Calculated properties

| compound | system | theory | remark | result |
|---|---|---|---|---|
| CH3CH2I* → CH2CH2I* + H* on Ru(0001) precovered with 0.6 cymene nm⁻² | 1.59 nm² cell, cymene: p-cymene | harmonic transition-state theory on r²SCAN+rVV10//rev-vdW-DF2 | the same calculation in rev-vdW-DF2 missed its lab check on clean surfaces' barriers; the saddle is mainly another motion than the bond's breaking; may be too fast, as any rise to the separated fragments isn't counted; a reactant or product has no intact minimum; further bonds break past the saddle | log10 of the rate constant of the forward reaction in s⁻¹ at 200 °C 11.3; log10 of the rate constant of the forward reaction in s⁻¹ at 300 °C 11.6; log10 of the rate constant of the forward reaction in s⁻¹ at 400 °C 11.9 |
| gas-phase protolysis Ir(CH2CHCHCH2)Cp + N2H4 → Ir(CH2CHCHCH2)(NH2NH) + CpH | - | ωB97M-V//ωB97X-D3(BJ) | - | Eckart tunnelling correction κ for the highest-energy TS at 100 °C 1; Eckart tunnelling correction κ for the highest-energy TS at 200 °C 1; Eckart tunnelling correction κ for the highest-energy TS at 300 °C 1; Eckart tunnelling correction κ for the highest-energy TS at 400 °C 1 |